Within DFT-r2SCAN, YMgCu4 (P63mc) is found to have a bulk modulus of 102 GPa.
Cd1 Co4 Zr1 (F-43m, cubic) was studied in DFT-r2SCAN, where its energy above competing phases equals 50 meV/atom and its states at Fermi level equals 1.13 per eV per atom.